DFT (LDA) gives Hg₂GeSe₄ [I4̄] ((100) biaxial strain, ε = +0.5%) a strain-induced change in total energy of 0.179 meV per atom and a mean in-plane stress (negative in compression) of 0.225 GPa.
DFT-PBEsol gives SnCd₃Se₂Te₂ [C2/m] (+2% biaxial strain in (001), no Poisson relaxation) (remark: doubtful) a strain-induced change in total energy of 7.296 meV per atom.
DFT-PBEsol predicts that Ba₂Zn₃As₂O₂ [I4/mmm] ((100) biaxial strain, ε = -1.5%) has a strain-induced change in total energy of 3.853 meV per atom and a mean in-plane stress (negative in compression) of -1.944 GPa.
DFT-r2SCAN predicts that TaWMoN3 [R3] (+4.5% biaxial strain in the (0001) plane) has a strain-induced change in total energy of 82.06 meV per atom and a mean in-plane stress (negative in compression) of 26.33 GPa.